Computed values

B3LYP-D4/C-PCM gives the intermediate in the aqueous cleavage of the Ge-O bond of Ge(SiH3)3-OH (a cluster model of SiGe) by OH⁻ (3 further explicit waters, etchant at 1 mol/L, associative path; at this point: adduct) a Ge-O bond distance (bond to the leaving group) of 2.231 Å.